DFT results

r2SCAN meta-GGA predicts that Co5Ni6Ir (space group Immm) has a nearest neighbours (Co–Co) of 2.43 Å, a nearest neighbours (Ni–Ni) of 2.44 Å and a nearest neighbours (Co–Ir) of 2.51 Å. r2SCAN meta-GGA predicts that Sc2CoRh (space group P4/mmm) has a nearest neighbours (Sc–Co) of 2.73 Å and a nearest neighbours (Sc–Rh) of 2.78 Å. r2SCAN meta-GGA predicts that Pt8Zn2Si (space group C2/m) has a nearest neighbours (Pt–Si) of 2.36 Å and a nearest neighbours (Pt–Zn) of 2.53 Å. r2SCAN meta-GGA gives TbMoB4 (space group Pbam) a nearest neighbours (B–B) of 1.76 Å, a nearest neighbours (Mo–B) of 2.37 Å and a nearest neighbours (Tb–B) of 2.68 Å. r²SCAN+rVV10 gives TlHCl4 (space group C2/c) a nearest neighbours (H–Cl) of 1.56 Å and a nearest neighbours (Tl–Cl) of 2.57 Å. r²SCAN+rVV10 predicts that La4Bi2Sb (space group I-42d) has a nearest neighbours (La–Sb) of 3.22 Å and a nearest neighbours (La–Bi) of 3.28 Å. r²SCAN+rVV10 predicts that Zn2NpI8 (space group C2/m) has a nearest neighbours (Zn–I) of 2.50 Å and a nearest neighbours (Np–I) of 3.00 Å. r²SCAN+rVV10 predicts that CdInPS (space group R3m) has a nearest neighbours (In–P) of 2.52 Å, a nearest neighbours (Cd–P) of 2.53 Å and a nearest neighbours (In–S) of 2.53 Å.